Computed values

Within DFT (r2SCAN), a neutral Co-on-Os antisite in tetragonal Sr2CoOsO6 (40-atom cell, from the pure elements) (remark: doubtful) is found to have an energy of formation of 0.79 eV. A neutral In-on-La antisite in La2Pd4InAl3 (C222) (30-atom cell, from the pure elements) was studied in DFT-PBEsol, where its energy of formation equals 2.25 eV. Within DFT (LDA), a neutral Pd-on-Ag antisite in Pd2AgZn (Fm-3m) (32-atom cell, from the pure elements) (remark: doubtful: it includes the strain energy of another functional's geometry) is found to have an energy of formation of 0.18 eV. A neutral Si vacancy (site 2 of 4) in TiNi3Si4 (Pm) (32-atom cell, from the pure elements) was studied in DFT-PBEsol, where its energy of formation equals 1.01 eV.